crystal & symmetry & system & theory & remark & result \\
\hline
MgZnSiO$_{4}$ & C2/m, no. 12 & B-on-Si substitution (BSi), sublattice concentration 1/4 & WC & - & theoretical maximum gap around the Fermi energy 3.297 eV; theoretical energy gap between occupied and unoccupied states 0.107 eV \\
Ba$_{2}$MgO$_{3}$ & C2/c, no. 15 & As-on-O substitution (AsO) (site 1 of 4), sublattice concentration 1/12 & r²SCAN+D3(BJ)-ATM & - & substitutional energy 6.04 eV \\
Cs$_{2}$TlRuF$_{6}$ & Fm-3m, no. 225 & - & r²SCAN & - & lattice parameter along the a axis 9.277 Å; volumetric mass density 5.701 g/cc; average nearest-neighbor distance 2.326 Å; minimum interatomic distance 2.005 Å \\
Al$_{8}$C$_{3}$N$_{4}$ & R-3m, no. 166 & F-on-N substitution (FN) (site 2 of 2), sublattice concentration 1/12 & r²SCAN+D4 & - & substitutional energy 0.65 eV \\
KNaTa$_{2}$O$_{6}$ & Fm-3m, no. 225 & Pb-on-Na substitution (PbNa), sublattice concentration 1/4 & rSCAN & doubtful: it includes the strain energy of another functional's geometry & substitutional energy 2.34 eV \\
Sc$_{4}$FeZn$_{3}$ & P4/mmm, no. 123 & - & MACE-MPA-0 (machine-learned potential) & without LO-TO splitting & highest optical phonon frequency at Γ 244 cm⁻¹ \\
Pd$_{3}$Au & I4/mmm, no. 139 & (100) slab, film thickness 3.9 Å & v2-sregTM & - & density of states within about 0.2 eV of the Fermi energy 1.907 states/eV per atom \\
Ca$_{2}$Ga$_{2}$O$_{5}$ & Ima2, no. 46 & Ge-on-O substitution (GeO) (4-fold site), sublattice concentration 1/20 & optPBE-vdW & doubtful: it includes the strain energy of another functional's geometry & substitutional energy 8.47 eV \\